wet-etch step in which aqueous OH⁻ cleaves the Si-Si bond of the Si(OSiH₃)₂(SiH₃)-SiH₃ cluster representing the silicon underlying the native oxide, 3 further explicit waters, etchant at 1 mol/L, associative path by PBE0-D3(BJ)/SMD//B3LYP-D4 (remark: this method missed its lab check; the change with temperature is unreliable; rough, as its top isn't a saddle) -> decadic logarithm of the Eyring–Polanyi rate per bond in s⁻¹ at 80 °C with etchant at 1 mol dm⁻³ 5.3
aqueous reaction in which the HO₂⁻ anion oxidizes the germanium–silicon bond of the SiGe model cluster Ge(OH)₂F-SiH₃, 3 further explicit waters, etchant at 1 mol/L, multistep oxidation by ωB97M-V/C-PCM//B3LYP-D4 (remark: this method missed its lab check; the change with temperature is unreliable; ωB97M-V's barriers for Ge and SiGe are far above those from measured etch rates) -> decadic logarithm of the Eyring–Polanyi rate per bond in s⁻¹ at 80 °C with etchant at 1 mol dm⁻³ 0.1
Si–O bond cleavage in Si(CH₃)₃-OCH₂CH₃ by H2O in the aqueous phase, 3 further explicit waters, in pure water, direct path with no adduct by PBE0-D3(BJ)/SMD//B3LYP-D4 (remark: this method missed its lab check; the change with temperature is unreliable) -> log10 of the Eyring rate constant per bond (s⁻¹) in pure water at 80 °C -9.8, log10 of the Eyring rate constant per bond (s⁻¹) in pure water at 160 °C -7.2
the aqueous cleavage of the Si-Si bond of SiHF-Si on an edge of a ten-atom cage cut from silicon and capped with H, as on a (100) face (a cluster model of silicon) by HF2⁻, 3 further explicit waters, etchant at 1 mol/L, associative path by r²SCAN-D4/SMD//B3LYP-D4 (remark: this method missed its lab check; the change with temperature is unreliable; B3LYP-D4 and ωB97M-V disagree, so the saddle may be misplaced) -> decadic logarithm of the Eyring–Polanyi rate per bond in s⁻¹ at 80 °C with etchant at 1 mol dm⁻³ 2.3
wet-chemical oxidation of the Ge–Ge bond in the germanium model GeH(GeH₃)₂-GeH₃ with aqueous H₂O₂ as the oxidant, 3 further explicit waters, etchant at 1 mol/L, one-step oxidation by PBE0-D3(BJ)/SMD//B3LYP-D4 (remark: this method missed its lab check; the change with temperature is unreliable; B3LYP-D4 and ωB97M-V disagree, so the saddle may be misplaced; ωB97M-V's barriers for Ge and SiGe are far above those from measured etch rates) -> decadic logarithm of the Eyring–Polanyi rate per bond in s⁻¹ at 80 °C with etchant at 1 mol dm⁻³ -11.0
the aqueous cleavage of the Ge-Te bond of GeH2(OH)-TeGeH3 (a cluster model of GeTe) by HCl, 3 further explicit waters, etchant at 1 mol/L, its parts already together, direct path with no adduct by r²SCAN-D4/SMD//B3LYP-D4 (remark: this method missed its lab check; the change with temperature is unreliable) -> log10 of the pseudo-first-order Eyring rate constant per bond in s⁻¹ at 80 °C and 1 mol/L preassociated etchant 3.0
the aqueous cleavage of the Ga-O bond of Ga(OH)2(H2O)-OGa(OH)2(H2O) (a cluster model of Ga2O3) by OH⁻, 3 further explicit waters, etchant at 1 mol/L, hydrolysis by LC-ωPBE-D3(BJ)/SMD//B3LYP-D4 (remark: this method missed its lab check; the change with temperature is unreliable; the metal has fewer neighbors than in many solids, so may react far more easily than its film; the metal may hold too few waters; ωB97M-V's barriers on metals are below measured ones; forms with a further bridge, which can be much lower, were left out) -> decadic logarithm of the Eyring–Polanyi rate per bond in s⁻¹ at 80 °C with etchant at 1 mol dm⁻³ 8.4
Si–H bond-breaking reaction of Si(OH)₃-H with HF in water, 3 further explicit waters, etchant at 1 mol/L, associative path by r²SCAN-D4/SMD//B3LYP-D4 (remark: this method missed its lab check; the change with temperature is unreliable) -> decadic logarithm of the Eyring–Polanyi rate per bond in s⁻¹ at 80 °C with etchant at 1 mol dm⁻³ 3.9
Si–N bond cleavage by aqueous OH⁻ in the silicon nitride cluster model Si(NH₂)₂F-NHSiH₃, 3 further explicit waters, etchant at 1 mol/L, associative path by DLPNO-CCSD(T)/CBS//B3LYP-D4 plus ωB97M-V/SMD solvation (remark: this method missed its lab check; the change with temperature is unreliable; ωB97M-V's Si-N barriers are far below those from measured etch rates) -> decadic logarithm of the Eyring–Polanyi rate per bond in s⁻¹ at 80 °C with etchant at 1 mol dm⁻³ 2.8
aqueous-phase hydrolysis of the Ga-As linkage by water in the Ga(OH)₂(H₂O)-AsH₂ cluster representing GaAs, 3 further explicit waters, in pure water, hydrolysis by ωB97M-V/C-PCM//B3LYP-D4 (remark: this method missed its lab check; the change with temperature is unreliable; rough, as its top isn't a saddle; the metal has fewer neighbors than in many solids, so may react far more easily than its film; the metal may hold too few waters; ωB97M-V's barriers on metals are below measured ones) -> log10 of the Eyring rate constant per bond (s⁻¹) in pure water at 80 °C -2.1, log10 of the Eyring rate constant per bond (s⁻¹) in pure water at 160 °C -0.5
the aqueous oxidation of the Ge-Ge bond of GeH2(GeH3)-GeH3 (a cluster model of germanium) by H2O2 with NH3, 3 further explicit waters, etchant at 1 mol/L, its parts already together, one-step oxidation by LC-ωPBE-D3(BJ)/SMD//B3LYP-D4 (remark: this method missed its lab check; the change with temperature is unreliable; ωB97M-V's barriers for Ge and SiGe are far above those from measured etch rates) -> log10 of the pseudo-first-order Eyring rate constant per bond in s⁻¹ at 80 °C and 1 mol/L preassociated etchant -14.2
aqueous cleavage of the Ge-Cl bond of Ge(OH)3-Cl by HF with H3O⁺, 3 further explicit waters, etchant at 1 mol/L, its parts already together, associative path by r²SCAN-D4/SMD//B3LYP-D4 (remark: this method missed its lab check; the change with temperature is unreliable) -> log10 of the pseudo-first-order Eyring rate constant per bond in s⁻¹ at 80 °C and 1 mol/L preassociated etchant 4.9